First-principles data

In6WO12 (R-3, no. 148); PBE0; calculated E_g (direct): 4.453 eV
CaMg3Se4 (Cm); TM; calculated E_g (direct): 2.696 eV
cadmium diarsenide (I4122, no. 98), ε_[110] = -2.25%, uniaxial; HSE06; calculated E_g (direct): 1.448 eV; E(ε) − E(0): 2.749 meV/atom; uniaxial stress (+ tensile, − compressive): -1.524 GPa
4H-zinc sulfide, ε_[0001] = +1.6%, uniaxial; HSE06; calculated E_g (direct): 3.342 eV; vs experiment: unstrained ZnS (4H, P63mc): band gap = 3.85 eV
K2InLiTeSe (I212121); HSE06; calculated E_g (direct): 0.810 eV
Cs2RbRhCl6 (Fm-3m, no. 225), applied [110]–[001] shear of +1.5%; LMBJ; calculated E_g (direct): 2.896 eV
HfPtSSe3 (P3m1, no. 156), (0001) in-plane biaxial strain of +4.5%, no out-of-plane cell relaxation; rMGGAC; calculated E_g (direct): 1.388 eV
Sr4MgCdP2As2 (Pm, no. 6); r2SCAN; calculated E_g (direct): 1.304 eV
wurtzite cadmium oxide (P63mc, no. 186); SCAN+rVV10 (remark: doubtful: the gap is so narrow that the bands may be crossed or inverted); calculated E_g (direct): 0.036 eV; vs experiment: CdO (Fm-3m): smallest direct gap = 2.29 eV (polycrystal, optical, degenerate n-type, annealed at 1000 C, Burstein shifted, photocurrent spectroscopy)
MgCd3Se2Te2 (Cmm2); mTASK; calculated E_g (direct): 2.516 eV
Ge3N4 (I-43d); LDA; calculated E_g (direct): 1.922 eV
CsGaSe2 (C2/c, no. 15); DD-r2SCANH; calculated E_g (direct): 4.529 eV
CdIn2S4 (I-42m); DD-RSH-CAM; calculated E_g (direct): 2.843 eV; vs experiment: CdIn2S4 (spinel, Fd-3m): smallest direct gap = 2.62 eV (300 K, allowed transition, optical)
SbSeCl (C2/m, no. 12); rVV10; calculated E_g (direct): 1.407 eV
Sr2Zn2O2SeTe (P3m1, no. 156), lattice parameters set to Ba2Zn2O2SeTe values; HSE06; calculated E_g (direct): 1.688 eV
SrCa2As2 (P-3m1, no. 164), (0001) in-plane biaxial strain of +2.4%, no out-of-plane cell relaxation; r2SCANh; calculated E_g (direct): 2.420 eV
GaSc4N5 (I4/m, no. 87); HSE06; calculated E_g (direct): 2.437 eV
Ca2ScTaO6 (R-3, no. 148); M11; calculated E_g (direct): 10.98 eV
CaMg2Sb2 (P-3m1, no. 164); PBEsol; calculated E_g (direct): 1.361 eV
aluminum niobate (F-43m, no. 216), at 6 GPa; DD-r2SCANH; calculated E_g (direct): 9.296 eV
SnPtO4 (I41md, no. 109); r2SCAN-L; calculated E_g (direct): 0.939 eV
InAlB2As4 (Pmm2, no. 25), lattice parameters set to InAlB2P4 values; GW (G₀W₀@r2SCAN); calculated E_g (direct): 0.776 eV
Hf2SnS2Se4 (P3m1, no. 156), -3% (0001) biaxial strain; HISS; calculated E_g (direct): 2.162 eV
Ga4NP3 (P-4m2, no. 115); WC; calculated E_g (direct): 0.451 eV